Simulation summary

BiSbSe3, As substituting for Bi in a sheet, 1 in 7
functional: HSE06@PBE
CBM depth below vacuum: 4.7 eV

B2 VMn(110) slab, 4.1 Å film
functional: DFT-PBE
remark: doubtful
density of states within about 0.2 eV of the Fermi energy: 1.387 states/eV per atom

HfNi2Si2 (I4/mmm)
functional: SevenNet-l3i5 (machine-learned potential)
ΔH_f: -0.8 eV/atom

Cd2Sn3O8 (C2/m), neutral Cd vacancy, 26-atom cell
functional: DFT-PBE
average outward breathing displacement of the defect's nearest neighbours: 0.112 Å
displacement d_max of the most displaced host atom: 0.176 Å

tungsten diarsenide (WAs2) (C2/m), neutral vacant W site (VW), 36-atom cell, As-rich
functional: DFT-PBE
formation energy: 0.5 eV

V (Im-3m)
functional: DFT-PBEsol
cell parameter a: 2.959 Å
crystal density: 6.529 g/cm3
⟨d_NN⟩: 2.563 Å
V–neighbour distance averaged over the 8 closest atoms: 2.563 Å
measured: a = 3.04 Å (bcc), density = 6.1 g/cm³ (293 K)

Ga3Al2PSbAs3 (Cm)
functional: HSE06@PBE
theoretical bandgap: 1.1 eV

Hg2ZnTeS2(100) slab (Imm2), 8.6 Å film
functional: DFT-PBE
VBM depth below vacuum: 5.6 eV

Au2Cu (P-3m1), (0001) surface, 19.8 Å film
functional: LDA (VWN)
remark: doubtful: it includes the strain energy of another functional's geometry
specific surface energy: 1.0 J/m²

orthorhombic CaCl2 (Pnnm), (001) surface, 10.3 Å film
functional: rSCAN
CBM depth below vacuum: 1.5 eV

boron nitride (BN) (Fmm2), 2D form, 4 layers
functional: rev-vdW-DF2
energy of cleavage: 0.4 J/m²

L10 CuNi(110) slab (P4/mmm), 8.7 Å film
functional: DFT-r2SCAN
specific surface energy: 2.2 J/m²